Calculated properties

## AlAs6Ga3In2 (#3), neutral As-site vacancy (next to 2 Ga and 2 In), 24-atom cell
HSEsol results
remark: doubtful
net magnetic moment of the simulation cell (spin only): 0.000 μB
largest local magnetic moment (spin contribution): 0.000 μB

## CuKTe (#194), neutral Cu-site vacancy, 24-atom cell
PBEsol results
remark: doubtful
net magnetic moment of the simulation cell (spin only): 0.131 μB
largest local magnetic moment (spin contribution): 0.014 μB

## wurtzite-derived N2SiZn, Fe replacing Si, 12.5% Fe
vdW-DF-cx results
net magnetic moment of the simulation cell (spin only): 4 μB
largest local magnetic moment (spin contribution): 3.032 μB

## CN2Zn (#5), Ga replacing C, 1 in 8
mBEEF results
net magnetic moment of the simulation cell (spin only): 1 μB
largest local magnetic moment (spin contribution): 0.587 μB